When SrCdO2 (P4/mmm) is calculated with CHGNet 0.3.0 (machine-learned potential), the B0 is 91 GPa.
When Mn2P2S3Se3 (R3) is calculated with r2SCAN+rVV10, the a-axis lattice constant is 6.197 Å, the c is 19.69 Å, the theoretical density is 3.841 g/cm³ and the avg. NN distance rNN is 2.209 Å.
When ordered AlP0.6As0.4 (R3m) (constrained to the Ga5P3As2 lattice) is calculated with GGA-PBEsol, the electron band mass is 0.32 m₀.
When a free-standing 2D crystal of ordered ZrPtTe1.5Se2.5 is calculated with PW91, the formation energy from the elements is -0.70 eV atom⁻¹.